{"compound": "calcium arsenide Ca3As2", "space_group": "No. 164", "method": "r2SCAN meta-GGA", "clamped-ion permittivity ε_∞ computed with the r2SCAN functional": 6.99}
{"compound": "AlRh(BO3)2", "space_group": "R-3", "method": "r2SCAN meta-GGA", "clamped-ion permittivity ε_∞ computed with the r2SCAN functional": 4.33}